Calculated properties

nitrogen vacancy with added hydrogen near the interface between Si2N2O and (001) silicon, 0.2 Å from interface 1 on the Si side by TASK (remark: one site in one model; one charge is only metastable; the defect moves or rebonds away from this site; includes a wider rearrangement of the stack; the same calculation in HSE06 missed its lab check) => E(+1/0) − EV, with EV of Si -0.80 eV
Ti diffusion along the Σ3 (110) twist grain boundary in bcc Mo by DFT (PBEsol) (remark: the same calculation in r2SCAN missed its lab check) => segregation energy relative to the most stable site in bulk Mo (negative = favourable) 0.15 eV
SnS-type PbSnSe2 monolayer, SnSe side up and PbSe side down, optimized after seeding polar displacements by r2SCAN+rVV10 (remark: not checked against measurements) => lattice parameter in the armchair direction 4.403 Å, lattice period along the zigzag axis 4.287 Å, out-of-plane distance Δz between the two surface atomic planes 2.86 Å, armchair component of the polar cation displacement 0.220 Å, 2D in-plane polarisation 187 pC/m, electrostatic potential difference (top vacuum minus bottom vacuum) -0.646 V
180° domain wall on (010) in ferroelectric orthorhombic Pca2_1 Hf0.5Zr0.5O2 with N substituted for O at the wall, with the tetragonal pattern kept and the polar layers in register, cations ordered in planes that alternate along c, at -1% biaxial strain across the polar axis, charge -1, defect at (0.25, 0.75, 0.25) of the non-polar parent's cell, 3-fold O site, one defect per 53 Å² of wall by r2SCAN+rVV10 => shortest nitrogen bond at the most stable domain-wall position 2.05 Å, AIM charge of N (Bader partitioning) at its optimal site at the domain wall -1.74 e, shortest N bond length in the preferred domain 1.98 Å, N Bader charge in the more stable domain -1.66 e
α-alumina (space group R-3c, No. 167), C(Al)-C(O), spin-1/2 center with charge 0 and roughly C1 symmetry by r2SCAN on HSE06 geometries => sum of Al atomic spin populations 0.08 electrons, sum of C atomic spin populations 0.69 electrons, sum of O atomic spin populations 0.23 electrons
Si42C10O64 model of amorphous silicon oxycarbide containing 9 at.% carbon and no hydrogen, reaction Si-O + CH3OH → Si-OCH3 + H-O of one molecule with one Si-O bond, site selected as typical, Si–O distance 1.66 Å, first shell of 3 O and 1 C for the attacked Si and 2 Si for the leaving O, Si–O–Si = 129° by rev-vdW-DF2 on r2SCAN+rVV10 geometries (remark: barely checked against measurements; the glass is a bond-switching model; probably about 0.2 eV too low, to judge by coupled cluster on molecules) => energy of the activated complex relative to the free gas and the bare glass 1.71 eV, barrier height from the molecule's lowest-energy configuration adjacent to the bond 2.30 eV
gas-phase dissociative electron attachment e⁻ + TiPh(OMe)3 → Ti(OMe)3 + Ph⁻ by ωB97M-V//ωB97X-D3(BJ) (remark: not checked against measurements) => thermodynamic threshold energy at 0 K 1.65 eV
SiH2Cl2 adsorbed on Ni/Si-terminated NiSi(111) precovered with 1.9 Me-amd per nm², 1.54 nm² cell, Me-amd: N,N'-dimethylacetamidinate by optB88-vdW//rev-vdW-DF2 (remark: the same calculation in rev-vdW-DF2 missed its lab check on clean surfaces; an adsorbed state may be short-lived; the search may have missed a lower arrangement of the layer) => adsorption energy, with more negative values meaning stronger binding -0.72 eV
Si(110) with adsorbed H covering the rest of the surface, band of the bend of SiH bonded to Ge and two Si (2 modes per cell) beside the reacting site before the step SiH4(g) → SiH3* + H* (at two bonded surface atoms (bare Ge and bare Ge)), A_cell = 1.3 nm² by DFT (PBEsol) => intensity-weighted band centre (harmonic) 583 cm^-1
zinc blende AlN with Be on 8.33% of the cation sites and Sn on 8.33% of the cation sites, stress-free, one quasi-random Al40Be4Sn4N48 cell by r2SCAN meta-GGA (remark: not checked against measurements) => energy referenced to the wurtzite polymorph 21.6 meV per formula unit
lanthanum-doped HfO2, antipolar orthorhombic phase (Pbca), 6.25% of cation sites doped, 1.56% of oxygen sites vacant as compensation, lattice-matched to the polar phase's (001) plane under +2% biaxial strain, own minimum-energy orientation, cation disorder from a single Hf30La2O63 SQS by r2SCAN meta-GGA (remark: not checked against measurements) => total energy relative to the ferroelectric orthorhombic (Pca2_1) film -14.0 meV per formula unit
gas-phase ion-pair formation e⁻ + BMe2(CH2Ph) → BMe(CH2Ph)⁺ (rearranged) + CH3⁻ + e⁻ by r2SCAN-D4//ωB97X-D3(BJ) (remark: not checked against measurements) => thermodynamic threshold energy at 0 K 9.90 eV
N on Si's site near the interface of HfO2 on Si(001), 2.1 Å into the Si from interface 1, the upper (001) face of Si against HfO2 by TASK (remark: one site in one model; includes a wider rearrangement of the stack; its depth differs with its charge; the same calculation in HSE06 missed its lab check) => E(+1/0) − EV, with EV of Si 0.13 eV
bare Co(0001), surface Co atom (bonded to H and 9 Co, and to Al of the adsorbate; level with the adsorbate-free surface's top heavy atom) beside the adsorbed product of the step AlHMe2 → AlMe2* + H*, coverage 1.19 per nm² by r2SCAN+rVV10 (remark: the product may have lower forms) => d_Co-H 1.71 Å, minimum bond distance r_min(Co–Co) 2.41 Å, longest Co-Co bond distance 2.51 Å, Co–Al bond length to the adsorbate 2.50 Å
a-Ta2O5 functionalized with OH at 4.7 groups/nm², surface O atom (bonded to 2 Ta, and to Al of the adsorbate; 1.9 Å below the adsorbate-free surface's top heavy atom) beside the adsorbed product of the step O-H* + AlMe2Cl → O-AlMeCl* + CH4, at a coverage of 0.79/nm² by r2SCAN ΔSCF on r2SCAN+rVV10 geometries (remark: its lab check passed, but had no case like this; one small patch, and a learned potential made the glass; the surface is metastable, as it has a lower form; the product may have lower forms) => O 1s core-level binding energy (CLBE, from the surface's pre-adsorption vacuum level, aligned to one measured peak) 535.25 eV, O 1s BE shift from the substrate signal 0.02 eV, O 1s CLS in the initial-state approximation, relative to the substrate peak -0.37 eV, final-state contribution to the O 1s core-level shift relative to the substrate peak 0.39 eV
In-Ga-Zn oxide (amorphous, 1:2:1 metal atomic ratio), O atom (bonded to 1 In and 2 Ga; 2.58 Å from the defect) at an O vacancy with one H 2.3 Å away (charge -1; as H on metal; the missing O was bonded to 1 In, 2 Ga and 1 Zn; the metals nearest to the vacant site are Ga at 1.6 Å, In at 1.7 Å, Ga at 2.5 Å, Zn at 2.6 Å and In at 3.7 Å) by r2SCAN meta-GGA (remark: not checked against measurements; a learned potential made the glass; metals trap two of the electrons, and in HSE06 such forms are almost never as stable as charge +1; without the cell's charged background, about 0.2 eV higher per unit of positive charge; with the core hole its sign may differ) => initial-state O 1s core-level shift (CLS) from the mean O binding energy in the defect-free film -0.06 eV, change in the atom's initial-state O 1s binding energy on introducing the defect 0.13 eV
near-interfacial oxygen vacancy in the SiO2/Ge(001) system, interface 2, depth 1.7 Å into a-SiO2, 2 silicon neighbors by HSE06 hybrid DFT (remark: one site in one model) => total spin magnetisation in charge state 0 0.00 μ_B, smallest Si-Si interatomic distance across the vacant site (charge state 0) 2.42 Å
H_i near the SiO2/Si(001) interface in model 2, Δz = 1.1 Å into Si from interface 1, 2 Si bonded in the +1 state, 1 Si in the -1 state by HSE06 hybrid DFT (remark: one site in one model; includes a wider rearrangement of the stack; its depth differs with its charge; this method missed its lab check) => E(+1/-1) − EV, with EV of Si 0.77 eV, EC − Et (+1/-1, Si) 0.35 eV, +1/-1 trap level above the valence band edge of amorphous SiO2 4.54 eV, (+1/-1) charge transition level below the CBM of amorphous SiO2 2.93 eV
single Nb adatom at a triangular-microfacet step edge (B step) on the (111) face of Cu by transition-state theory on r2SCAN+rVV10 (remark: this method missed its lab check on barriers; the adatom is metastable, as it's lower once it enters or rearranges the surface; functionals disagree on its spin; only a scale, as the barrier is under 3 kT) => per-path rate constant for adatom hopping on the terrace at 25 °C 7.4e+11 s⁻¹, per-path rate constant for adatom hopping on the terrace at 100 °C 8.3e+11 s⁻¹, per-path rate constant for adatom hopping on the terrace at 250 °C 9.5e+11 s⁻¹, per-path rate constant for adatom hopping on the terrace at 400 °C 1e+12 s⁻¹
perovskite (SrTiO3)_8 containing 1 Sr-site Ca and 1 Ti-site Zr, one SQS supercell, lattice and ions fully relaxed by DFT-LDA (remark: not checked against measurements; the perovskite cell's tilts and polarity may come from its cation order) => ΔEf w.r.t. 0.875 SrTiO3 + 0.125 CaZrO3 (both perovskite) 78.1 meV per formula unit
In-Ga-Zn oxide (amorphous, 1:3:6 metal atomic ratio), O atom (bonded to 1 In, 1 Ga and 1 Zn; 3.90 Å from the defect) at interstitial H (charge +1; as a hydroxyl; nearest metals Zn at 2.2 Å, Zn at 2.4 Å, Ga at 2.4 Å, In at 2.7 Å and Zn at 2.8 Å) by HSE06 on r2SCAN geometries (remark: such values missed their lab check; a learned potential made the glass) => electric quadrupole coupling constant C_Q of the O-17 nucleus -4.47 MHz
Hf0.5Zr0.5O2:(La,Cl) in the polar Pca2₁ phase, 6.25% cation-site La and 3.12% anion-site Cl, fully relaxed, single Hf15Zr15La2O62Cl2 SQS by r2SCAN+rVV10 => O effective coordination number 3.3, mean bond length at O sites 2.147 Å, Cl effective coordination number 3.3, mean bond length at Cl sites 2.549 Å
the reaction Ru(Me-amd)2(CO)2* → Ru(Me-amd)(CO)2* + Me-amd* on Ru(0001) precovered with 4.4 C2H5 per nm², 1.59 nm² cell, Me-amd: N,N'-dimethylacetamidinate by RPBE//rev-vdW-DF2 (remark: the layer rearranges into a higher form than its reference, and a lower one may exist; the search may have missed a lower arrangement of the layer; DFT didn't follow the whole path) => transition-state energy relative to the gas-phase reactant 3.13 eV
α-cristobalite SiO2(101) surface with a single-silanol density of 4.9 nm⁻², reaction O-V(C5H5)* + H2O → O-V(OH)* + CpH (co-reactant's ligand exchange; following O-H* + VCp2 → O-V(C5H5)* + CpH; the grafted V is bonded to one O and one OH of the surface), lateral cell area of 1.63 nm² by r2SCAN+rVV10 => V–O distance for the bond formed in the reaction, in the product 1.89 Å, H–O distance for the bond formed in the reaction, in the product 0.97 Å